DFT results

CsCuCdS2 (Cmme) by HSE06 hybrid DFT → total magnetic moment per atom 0.00 μ_B/atom
Rb<sub>2</sub>Se<sub>5</sub> (P2<sub>1</sub>2<sub>1</sub>2<sub>1</sub>) by r2SCAN+rVV10 → total magnetic moment per atom 0.00 μ_B/atom
BaP<sub>2</sub> (P2<sub>1</sub>/c) by r2SCAN meta-GGA → total magnetic moment per atom 0.00 μ_B/atom
Cu<sub>2</sub>SeSnTe<sub>3</sub>Zn (Cm) by HSE06 hybrid DFT → total magnetic moment per atom 0.00 μ_B/atom
BaAg2Au4 (I4/mmm) by r2SCAN meta-GGA → total magnetic moment per atom 0.00 μ_B/atom
Ir<sub>2</sub>MgSn<sub>2</sub> (P-3m1) by optB86b-vdW → total magnetic moment per atom 0.00 μ_B/atom
AcHgTl (P6<sub>3</sub>mc) by DFT (PBEsol) → total magnetic moment per atom 0.00 μ_B/atom
HfIn<sub>2</sub>S<sub>3</sub> (P2<sub>1</sub>/m) by r2SCAN meta-GGA → total magnetic moment per atom 0.00 μ_B/atom
alpha-GeSe (Pnma) by optB86b-vdW → total magnetic moment per atom 0.00 μ_B/atom
AgCuCdSnSe4 (I-4) by r2SCAN meta-GGA → total magnetic moment per atom 0.00 μ_B/atom
Ba5Bi2O2 (C2/m) by r2SCAN meta-GGA → total magnetic moment per atom 0.00 μ_B/atom
In<sub>4</sub>Li<sub>3</sub>Sc (R-3m) by r2SCAN meta-GGA → total magnetic moment per atom 0.00 μ_B/atom
Ga2Al4O9 (C2/m) by HSE06 hybrid DFT → total magnetic moment per atom 0.00 μ_B/atom
Hf2IrPd3 (P4mm) by r2SCAN meta-GGA → total magnetic moment per atom 0.00 μ_B/atom
delafossite CuO<sub>2</sub>Y (R-3m) by r2SCAN meta-GGA → total magnetic moment per atom 0.00 μ_B/atom
Bi2Ge2S5 (P-3m1) by r2SCAN+D4 → total magnetic moment per atom 0.00 μ_B/atom
Al2Ge4O10(O2) (P-1) by r2SCAN+rVV10 → total magnetic moment per atom 0.00 μ_B/atom
N<sub>2</sub>SiSr (P2<sub>1</sub>/c) by r2SCAN meta-GGA → total magnetic moment per atom 0.00 μ_B/atom
In2SbP (R3m) by r2SCAN meta-GGA → total magnetic moment per atom 0.00 μ_B/atom
CaCdSr (P4/nmm) by r2SCAN+rVV10 → total magnetic moment per atom 0.00 μ_B/atom
Al<sub>10</sub>LuOs<sub>2</sub> (Cmcm) by r2SCAN meta-GGA → total magnetic moment per atom 0.00 μ_B/atom
Mn<sub>3</sub>Zn<sub>11</sub> (Cmmm) by r2SCAN meta-GGA → total magnetic moment per atom 0.00 μ_B/atom
Hf2(CN2)N2 (P-3m1) by rev-vdW-DF2 → total magnetic moment per atom 0.00 μ_B/atom
Ni<sub>3</sub>Si<sub>5</sub>Tb<sub>2</sub> (Ibam) by r2SCAN meta-GGA (remark: 4f moments left out) → total magnetic moment per atom 0.00 μ_B/atom
cubic diamond (carbon) by r2SCAN meta-GGA → total magnetic moment per atom 0.00 μ_B/atom
BrCuSe<sub>3</sub> (Pmna) by r2SCAN+rVV10 → total magnetic moment per atom 0.00 μ_B/atom
Ge<sub>3</sub>O<sub>8</sub>Si (P3<sub>2</sub>21) by r2SCAN meta-GGA → total magnetic moment per atom 0.00 μ_B/atom
CaCd<sub>3</sub>Se<sub>4</sub> (P-43m) by r2SCAN+rVV10 → total magnetic moment per atom 0.00 μ_B/atom
Zr3C2S (P63/mmc) by r2SCAN meta-GGA → total magnetic moment per atom 0.00 μ_B/atom
ReBe2 (P63/mmc) by r2SCAN meta-GGA → total magnetic moment per atom 0.00 μ_B/atom
Ba<sub>3</sub>NiO<sub>4</sub> (R-3) by r2SCAN+U → total magnetic moment per atom 0.00 μ_B/atom
AlReSi (I4mm) by r2SCAN meta-GGA → total magnetic moment per atom 0.00 μ_B/atom